Calculated properties

LAK on r²SCAN geometries run on amorphous form of InGaZnO₄, Ga atom (bonded to 4 O; 3.82 Å from the defect) at an O vacancy (charge +2; the missing O was bonded to 3 In and 1 Zn; nearest metals Zn at 1.7 Å, In at 2.2 Å, In at 2.3 Å, Ga at 3.1 Å and Ga at 3.3 Å) (remark: such values missed their lab check; a learned potential made the glass; includes a lasting rearrangement of the glass) finished: gallium-71 quadrupolar coupling C_Q = 9.9 MHz